Compound	Symmetry	System	Theory	Calculated min. direct gap [eV]
SnSSe	P2_1/m	ultrathin sheet, number of layers: 1	r²SCAN+D3(BJ)	1.464